Simulation summary

formula  symmetry  functional  remark  result
V2B3  Cmcm  PBEsol + Boltzmann transport  the same calculation in r2SCAN missed its lab check  phonon-limited electrical resistivity along a at 673 K 34.1 μΩ cm; ρ_ph along the b axis at 673 K 41.5 μΩ cm; phonon-limited electrical resistivity along c at 673 K 26.4 μΩ cm; directionally averaged electron-phonon resistivity at 673 K 32.9 μΩ cm
D022 TaNi3  -  r²SCAN + Boltzmann transport  this method missed its lab check  phonon-limited electrical resistivity along a at 673 K 20.9 μΩ cm; phonon-limited electrical resistivity along c at 673 K 27.8 μΩ cm; directionally averaged electron-phonon resistivity at 673 K 22.8 μΩ cm
Al5W  P6_322  r²SCAN + SOC + Boltzmann transport  the same calculation in r2SCAN missed its lab check  phonon-limited electrical resistivity along a at 673 K 24.0 μΩ cm; phonon-limited electrical resistivity along c at 673 K 37.2 μΩ cm; directionally averaged electron-phonon resistivity at 673 K 27.2 μΩ cm
Cu2As  P4/nmm  PBEsol + Boltzmann transport  the same calculation in r2SCAN missed its lab check  phonon-limited electrical resistivity along a at 673 K 27.6 μΩ cm; phonon-limited electrical resistivity along c at 673 K 35.8 μΩ cm; directionally averaged electron-phonon resistivity at 673 K 29.9 μΩ cm
ZrNi2Al5  I4/mmm  r²SCAN + Boltzmann transport  this method missed its lab check  phonon-limited electrical resistivity along a at 673 K 26.8 μΩ cm; phonon-limited electrical resistivity along c at 673 K 61.0 μΩ cm; directionally averaged electron-phonon resistivity at 673 K 33.0 μΩ cm
Ru2B3  P6_3/mmc  r²SCAN + Boltzmann transport  this method missed its lab check  phonon-limited electrical resistivity along a at 673 K 11.9 μΩ cm; phonon-limited electrical resistivity along c at 673 K 24.1 μΩ cm; directionally averaged electron-phonon resistivity at 673 K 14.3 μΩ cm
Pd2B  Pnnm  r²SCAN + Boltzmann transport  this method missed its lab check  phonon-limited electrical resistivity along a at 673 K 24.6 μΩ cm; ρ_ph along the b axis at 673 K 18.3 μΩ cm; phonon-limited electrical resistivity along c at 673 K 54.2 μΩ cm; directionally averaged electron-phonon resistivity at 673 K 26.4 μΩ cm
ScGe  Cmcm  PBEsol + Boltzmann transport  the same calculation in r2SCAN missed its lab check  phonon-limited electrical resistivity along a at 673 K 133 μΩ cm; ρ_ph along the b axis at 673 K 72.1 μΩ cm; phonon-limited electrical resistivity along c at 673 K 24.0 μΩ cm; directionally averaged electron-phonon resistivity at 673 K 47.6 μΩ cm
ordered PtCd0.5Zn0.5  P4/mmm  r²SCAN + Boltzmann transport  this method missed its lab check  phonon-limited electrical resistivity along a at 673 K 8.92 μΩ cm; phonon-limited electrical resistivity along c at 673 K 6.21 μΩ cm; directionally averaged electron-phonon resistivity at 673 K 7.79 μΩ cm
Nb2B3  Cmcm  r²SCAN + SOC + Boltzmann transport  the same calculation in r2SCAN missed its lab check  phonon-limited electrical resistivity along a at 673 K 33.1 μΩ cm; ρ_ph along the b axis at 673 K 46.3 μΩ cm; phonon-limited electrical resistivity along c at 673 K 25.0 μΩ cm; directionally averaged electron-phonon resistivity at 673 K 32.7 μΩ cm
NbAu2  P6/mmm  RPBE + Boltzmann transport  the same calculation in r2SCAN missed its lab check; the lattice has imaginary phonons at 295 K in one or more functionals  phonon-limited electrical resistivity along a at 673 K 73.3 μΩ cm; phonon-limited electrical resistivity along c at 673 K 37.7 μΩ cm; directionally averaged electron-phonon resistivity at 673 K 55.8 μΩ cm
YCo2B2  I4/mmm  r²SCAN + SOC + Boltzmann transport  the same calculation in r2SCAN missed its lab check  phonon-limited electrical resistivity along a at 673 K 39.5 μΩ cm; phonon-limited electrical resistivity along c at 673 K 26.6 μΩ cm; directionally averaged electron-phonon resistivity at 673 K 34.0 μΩ cm